vacancy of Sn beside an adatom of H in free-standing monolayer 1T-SnS2 by HSE06 (remark: such sites, shapes and spins missed their lab check) → height of the H atom above the sheet's outer atomic plane (charge -2) 0.85 Å, Bader charge of the H atom (charge -2) 0.00 e